{"compound": "the reaction Ru(cymene)(chd)* → Ru(cyclo[CH2CHCHCHCHCH])(cymene)* + H* on Ru(10-11)", "system": "chd: 1,3-cyclohexadiene, cymene: p-cymene", "method": "rev-vdW-DF2", "remark": "this method puts whole depositions too far uphill", "energy of reaction with all species adsorbed separately [eV]": -3.52}